formula; case; method; remark; result
a-In–Ga–Zn–O with cation ratio In:Ga:Zn = 2:3:1; "Ga atom (neighbours O at 1.84, 1.90 and 1.91 Å; H at 1.53 Å; nearest metal Ga at 2.87 Å; 1.53 Å from the defect) at an O vacancy with one H 3.9 Å away (charge -1; as H on metal; the missing O was bonded to 1 In, 2 Ga and 1 Zn; the metals nearest to the vacant site are Zn at 1.5 Å, Ga at 1.8 Å, Ga at 2.1 Å, Zn at 2.6 Å and In at 3.6 Å)"; r2SCAN ΔSCF; "not checked against measurements; a learned potential made the glass; metals trap two of the electrons, and in HSE06 such forms are almost never as stable as charge +1; without the cell's charged background, about 0.2 eV higher per unit of positive charge"; Ga 2p chemical shift in binding energy, referenced to the average of all Ga sites in the defect-free film -0.02 eV
α-quartz germanium(IV) oxide; Va_O–Al_Ge, lowest-energy structure taken separately for each charge; HSE; not checked against measurements; "lowest principal elastic dipole moment at charge +1 and EF = Ev (positive sign: defect expands the lattice) -11.0 eV; elastic dipole P_mid (intermediate eigenvalue, positive for outward expansion of the crystal), charge +1, EF = VBM 0.1 eV; largest principal value of the elastic dipole tensor in charge state +1 with the Fermi level at the VBM (positive for lattice expansion) 4.0 eV"